First-principles data

* Cu2AlN2I (space group I-4m2): PBE+D3(BJ) computed electronic band gap 0.00 eV
* ordered PtGe0.5Si0.5, film with its surfaces parallel to the (100) planes, about 8 Å thick ({110} on the underlying tetragonal axes), with Ti for the outermost Ge: PBE computed electronic band gap 0.00 eV
* Cu2GaInO4 (space group P-3m1), neutral Ga vacancy, 32-atom cell, from the pure elements: PBEsol energy of formation 6.39 eV
* (111) PdPt3 surface (space group Pm-3m), 11.4 Å film: PBE surface energy σ 1.51 J m-2